Simulation summary

Task: estimate the r²SCAN+rVV10 result for monoclinic gold monosulfide (C2/m).
Answer: total magnetic moment per atom 0.00 μB/atom

Task: estimate the r2SCAN meta-GGA result for tetragonal MgBeSi₂P₄ (I4̄).
Answer: total magnetic moment per atom 0.00 μB/atom

Task: estimate the r2SCAN meta-GGA result for tetragonal HfBeGa₂ (P4/mmm).
Answer: total magnetic moment per atom 0.00 μB/atom

Task: estimate the r²SCAN+rVV10 result for tetragonal Hg₂PoTe (I4̄2d).
Answer: total magnetic moment per atom 0.00 μB/atom

Q: What does r²SCAN0 give for AlGeO3 (P-31m)?
A: The total magnetic moment per atom is 0.00 μB/atom.

Task: estimate the r²SCAN+rVV10 result for CsGa5Sb6 (P42/nnm).
Answer: total magnetic moment per atom 0.00 μB/atom

Q: What does DFT (PBEsol) give for C54 titanium digermanide?
A: The total magnetic moment per atom is 0.00 μB/atom.

Task: estimate the r2SCAN meta-GGA result for orthorhombic TaNiRuB₂ (Imm2).
Answer: total magnetic moment per atom 0.00 μB/atom

Task: estimate the r²SCAN+rVV10 result for trigonal HgGa₂Si₆S₂ (P3̄m1).
Answer: total magnetic moment per atom 0.00 μB/atom

Task: estimate the r2SCAN meta-GGA result for tetragonal iron trigallide (P4₂/mnm).
Answer: total magnetic moment per atom 0.00 μB/atom

Task: estimate the r2SCAN meta-GGA result for Ti2AlC (R-3m).
Answer: total magnetic moment per atom 0.00 μB/atom

Q: What does r²SCAN+rVV10 give for tetragonal ordered Cs₁.₅Rb₀.₅PbGe (I4̄2d)?
A: The total magnetic moment per atom is 0.00 μB/atom.

Task: estimate the r2SCAN meta-GGA result for tetragonal BiAl₂Te₄ (P4/nnc).
Answer: total magnetic moment per atom 0.00 μB/atom

Q: What does r2SCAN meta-GGA give for tetragonal Nb₂CN (I4₁/amd)?
A: The total magnetic moment per atom is 0.00 μB/atom.

Task: estimate the PBE0 result for CaAlNbO5 (Cc).
Answer: total magnetic moment per atom 0.00 μB/atom

Q: What does r2SCAN meta-GGA give for monoclinic Al₂Ge₂O₇ (P2/m)?
A: The total magnetic moment per atom is 0.00 μB/atom.